Simulation summary

crystal, space group, functional, shear modulus [GPa], Young's modulus [GPa], Poisson ratio, density [g/cm³], hydrostatic bulk modulus [GPa], universal anisotropy index
MgPdAgIn, F-43m, r²SCAN, 32.8, 88.8, 0.35, 8.36, 102, 3.6
Sc2FeZnC, P4/mmm, r²SCAN, 77.3, 189, 0.22, 4.84, 113, 0.62
Sc3MnPd12, P4/mmm, r²SCAN, 56.8, 152, 0.34, 9.83, 159, 1.5
IrVTe4, Cm, r2SCAN+rVV10, 21.0, 54.1, 0.29, 8.26, 37.4, 2.7
Sr2LaAu6, P6/mmm, r²SCAN, 17.4, 48.2, 0.38, 11.1, 59.7, 1.5
Pt3Cu2Zn4, C2/m, r²SCAN, 47.3, 130, 0.37, 13.1, 171, 1.3
AgPS, Pnma, r²SCAN, 19.1, 51.9, 0.36, 4.55, 59.0, 3.5
HfMoN2, Pnma, r²SCAN, 174, 439, 0.26, 11.6, 306, 0.11